Simulation summary

Within r2SCAN + transition-state theory with r2SCAN vibrations, Pd2Si [P-62m, No. 189] (0.2 at% Si above stoichiometry) (remark: this method missed its lab check on diffusion in compounds; the vibrations may not be converged with the k-points; the crystal distorts easily, so it may depend on the cell; may be far off, as the crystal is nearly unstable; a lower path may exist) is found to have a log10 of the net-transport (not tracer) diffusivity of Pd in cm²/s at 100 °C (along c) of -22.2, a log10 of the net-transport (not tracer) diffusivity of Pd in cm²/s at 300 °C (along c) of -15.5, a log10 of the net-transport (not tracer) diffusivity of Pd in cm²/s at 400 °C (along c) of -13.6 and a prefactor of the net-transport (not tracer) diffusivity of Pd (along c) of 0.001 cm²/s.